## HfO2(-111) (monoclinic, hydroxylated, 2.3 terminal OH + 2.3 bridging OH + 2.3 H2O per nm²), surface Hf atom (bonded to 6 O, and to S of the adsorbate; 2.0 Å below the adsorbate-free surface's top heavy atom) beside intact adsorbed EtSH, surface coverage 0.76 nm⁻²
HSE06 ΔSCF on r2SCAN+rVV10 geometries results
remark: its lab check passed, but had no case like this; its calibration, in a metal, may not carry over; less sure for a transition metal in a compound
Hf 4f7/2 core ionization energy (relative to the vacuum level of the surface with no adsorbate, calibrated using one experimental peak): 21.04 eV